a free pair of neutral yttrium and silver atoms (unrestricted formalism, lowest electronic state obtained) was studied in scalar-relativistic MP2 (remark: unlike r2SCAN's), where its excess of α over β electrons at an interatomic distance of 0.5 Å equals 2 and its excess of α over β electrons at an interatomic distance of 1.8 Å equals 0.00.

a free pair of neutral chlorine and zinc atoms (unrestricted formalism, lowest electronic state obtained) was studied in scalar-relativistic r²SCAN, where its excess of α over β electrons at an interatomic distance of 0.5 Å equals 1, its excess of α over β electrons at an interatomic distance of 0.6 Å equals 1, its excess of α over β electrons at an interatomic distance of 0.7 Å equals 1, its excess of α over β electrons at an interatomic distance of 0.8 Å equals 1, its excess of α over β electrons at an interatomic distance of 0.9 Å equals 1 and its excess of α over β electrons at an interatomic distance of 1 Å equals 1.

a free pair of neutral calcium and palladium atoms (unrestricted formalism, lowest electronic state obtained) was studied in scalar-relativistic LDA (remark: unlike r2SCAN's), where its excess of α over β electrons at an interatomic distance of 0.4 Å equals 2 and its excess of α over β electrons at an interatomic distance of 0.45 Å equals 2.

Within scalar-relativistic PBE0, a free pair of neutral vanadium and hafnium atoms (unrestricted formalism, lowest electronic state obtained) (remark: unlike r2SCAN's) is found to have an excess of α over β electrons at an interatomic distance of 1.5 Å of 3.

a free pair of neutral sulfur and ruthenium atoms (unrestricted formalism, lowest electronic state obtained) was studied in scalar-relativistic r²SCAN, where its excess of α over β electrons at an interatomic distance of 0.25 Å equals 2, its excess of α over β electrons at an interatomic distance of 0.35 Å equals 2, its excess of α over β electrons at an interatomic distance of 0.4 Å equals 2, its excess of α over β electrons at an interatomic distance of 0.45 Å equals 2, its excess of α over β electrons at an interatomic distance of 0.5 Å equals 2 and its excess of α over β electrons at an interatomic distance of 0.6 Å equals 0.00.

Within scalar-relativistic r²SCAN, a free pair of neutral boron and indium atoms (unrestricted formalism, lowest electronic state obtained) is found to have an excess of α over β electrons at an interatomic distance of 0.9 Å of 2, an excess of α over β electrons at an interatomic distance of 1 Å of 2, an excess of α over β electrons at an interatomic distance of 1.1 Å of 2, an excess of α over β electrons at an interatomic distance of 1.2 Å of 2, an excess of α over β electrons at an interatomic distance of 1.3 Å of 2 and an excess of α over β electrons at an interatomic distance of 1.4 Å of 2.

Within scalar-relativistic r²SCAN, a free pair of neutral chlorine and ruthenium atoms (unrestricted formalism, lowest electronic state obtained) (remark: spin-contaminated, so the true ground state's may differ) is found to have an excess of α over β electrons at an interatomic distance of 0.3 Å of 3 and an excess of α over β electrons at an interatomic distance of 0.35 Å of 1.

a free pair of neutral silver and cadmium atoms (unrestricted formalism, lowest electronic state obtained) was studied in scalar-relativistic ωB97M-V (remark: unlike r2SCAN's), where its excess of α over β electrons at an interatomic distance of 0.45 Å equals 1.

Within scalar-relativistic r²SCAN, a free pair of neutral tin and mercury atoms (unrestricted formalism, lowest electronic state obtained) is found to have an excess of α over β electrons at an interatomic distance of 0.4 Å of 2, an excess of α over β electrons at an interatomic distance of 0.45 Å of 0.00, an excess of α over β electrons at an interatomic distance of 0.5 Å of 0.00, an excess of α over β electrons at an interatomic distance of 0.6 Å of 2, an excess of α over β electrons at an interatomic distance of 0.7 Å of 0.00 and an excess of α over β electrons at an interatomic distance of 0.8 Å of 0.00.

a free pair of neutral germanium and rhenium atoms (unrestricted formalism, lowest electronic state obtained) was studied in scalar-relativistic LDA (remark: unlike r2SCAN's), where its excess of α over β electrons at an interatomic distance of 1.3 Å equals 1.

an isolated pair of neutral In and Hg atoms (lowest electronic state found, spin-unrestricted) was studied in scalar-relativistic r²SCAN, where its excess of α over β electrons at an interatomic distance of 1 Å equals 1, its excess of α over β electrons at an interatomic distance of 1.1 Å equals 1, its excess of α over β electrons at an interatomic distance of 1.2 Å equals 3, its excess of α over β electrons at an interatomic distance of 1.3 Å equals 3, its excess of α over β electrons at an interatomic distance of 1.4 Å equals 3 and its excess of α over β electrons at an interatomic distance of 1.5 Å equals 1.

a free pair of neutral technetium and lead atoms (unrestricted formalism, lowest electronic state obtained) was studied in scalar-relativistic MP2 (remark: unlike r2SCAN's), where its excess of α over β electrons at an interatomic distance of 1.6 Å equals 1.